Compound  Symmetry  Case  Functional  Remark  Energy of formation [eV]
MgAl2O4  Imma  neutral Mg vacancy, 28-atom cell, from the pure elements  DFT-PBEsol  -  8.78
ullmannite-type NiSbSe  -  Ni(Se)⁰, relative to the pure elements, supercell of 24 atoms  PET-OMat-S (machine-learned potential)  -  1.72
Ta2NbC3 (tantalum niobium carbide)  P-6m2, #187  Vac(Nb)⁰, relative to the pure elements, supercell of 36 atoms  DFT-PBEsol  -  4.60
Zn6S5Se  P3m1, #156  Vac(S)⁰ (site 3 of 5), relative to the pure elements, supercell of 36 atoms  SevenNet-l3i5 (machine-learned potential)  -  3.73
6H-ZnS  P63mc, #186  Zn(i)⁰, 36-site supercell, μ_Zn at the Zn-rich limit  DFT-PBE  -  2.94
InGaPAs  R3m, #160  Vac(Ga)⁰, relative to the pure elements, supercell of 28 atoms  PBE+D3(BJ)  -  2.33
beta-Ge3N4  P63/m  neutral N vacancy (site 2 of 2), 28-atom cell, Ge-rich  DFT-PBE  doubtful: it includes the strain energy of another functional's geometry  2.45
In5GaAlN7  R3m  neutral Al-on-In antisite (site 3 of 5), 42-atom cell, from the pure elements  DFT-PBE  -  -2.87
VGe3 (vanadium germanide)  Pm-3n, #223  Va(V)⁰, 32-site supercell, μ_Ge at the Ge-rich limit  DFT-r2SCAN  doubtful: it includes the strain energy of another functional's geometry  2.29
Sn2CGe  P-4m2, #115  C(Ge)⁰, relative to the pure elements, supercell of 32 atoms  DFT-PBE  -  1.38
monoclinic Y2O3  C2/m, #12  Vac(Y)⁰ (site 2 of 3), 30-site supercell, μ_O at the O-rich limit  DFT-r2SCAN  doubtful: it includes the strain energy of another functional's geometry  4.19
full-Heusler LiPd2Ge  -  Vac(Li)⁰, relative to the pure elements, supercell of 32 atoms  PET-OMat-S (machine-learned potential)  -  1.29
Ti4NbReIr2 intermetallic  R-3m, #166  Vac(Re)⁰, relative to the pure elements, supercell of 32 atoms  PET-MAD-S 1.6 (machine-learned potential)  -  1.66
GeSi4C4Sn  P3m1  neutral C-on-Si antisite (site 2 of 4), 30-atom cell, from the pure elements  PET-OMat-S (machine-learned potential)  -  4.25
Ga3AlGeO8  Cm  neutral H interstitial, 26-atom cell, from the pure elements  DFT-PBEsol  -  1.50
ZrTi3O8 (zirconium titanium oxide)  P1, #1  Vac(O)⁰ (site 6 of 8), relative to the pure elements, supercell of 24 atoms  DFT-PBE  -  4.88
CdZn5Te6  P1  neutral Te vacancy (site 3 of 6), 24-atom cell, from the pure elements  PET-MAD-S 1.6+D3(BJ) (machine-learned potential)  -  3.70
GaN (gallium nitride)  -  N(i)⁰, N-rich chemical potentials, 36 atoms per supercell, biaxial ε∥ = +3.6% in (0001)  DFT-PBE  -  3.67
Co2NiSi6 (cobalt nickel silicide)  Immm, #71  Co(Ni)⁰, relative to the pure elements, supercell of 36 atoms  DFT-PBEsol  doubtful: it includes the strain energy of another functional's geometry  -0.10
Li2Ca  Fd-3m  neutral Li vacancy, 24-atom cell, Li-rich  DFT (LDA)  doubtful: it includes the strain energy of another functional's geometry  0.71
greenockite (CdS)  -  Vac(Cd)⁰, 36-site supercell, μ_S at the S-rich limit  DFT-r2SCAN  doubtful: it includes the strain energy of another functional's geometry  2.80
WMoS4  -  neutral S vacancy (next to 2 Mo and 1 W) in a sheet, 36-atom cell, from the pure elements  MACE-MPA-0 (machine-learned potential)  -  2.63
Cu3Au5 intermetallic  I4/mmm, #139  N(i)⁰, 32-site supercell, μ_Au at the Au-rich limit  DFT-PBEsol  -  2.69
MgScB4 (magnesium scandium boride)  Pmmm, #47  Vac(B)⁰ (site 1 of 2), relative to the pure elements, supercell of 24 atoms  SevenNet-l3i5 (machine-learned potential)  -  2.45
Cu  -  Cu(i)⁰, relative to the pure elements, supercell of 27 atoms  MEAM (force field)  -  4.61
BiSbSeTe2  -  Vac(Te)⁰ (next to 3 Sb) in a sheet, relative to the pure elements, supercell of 35 atoms  DFT-PBE  -  1.43
ScCu2InO4 (scandium copper indium oxide)  P2/m, #10  In(Cu)⁰ (site 2 of 2), relative to the pure elements, supercell of 32 atoms  MACE-MPA-0 (machine-learned potential)  -  0.20
Bi5SbTe6  P3m1  neutral Te vacancy (site 6 of 6), 36-atom cell, from the pure elements  optB88-vdW  doubtful: it includes the strain energy of another functional's geometry  1.82
VPtSi  F-43m  neutral V vacancy, 24-atom cell, from the pure elements  SevenNet-0 (machine-learned potential)  -  0.59
CsBC7  Amm2, #38  Vac(B)⁰, relative to the pure elements, supercell of 36 atoms  DFT-PBE  doubtful: it includes the strain energy of another functional's geometry  6.72
SnSi4C5  R3m, #160  Vac(C)⁰ (site 4 of 5), relative to the pure elements, supercell of 40 atoms  DFT-PBE  -  2.95
InGa3Al2N6 (indium gallium aluminum nitride)  P3m1, #156  Vac(Al)⁰ (site 1 of 2), relative to the pure elements, supercell of 36 atoms  DFT-PBEsol  doubtful  9.04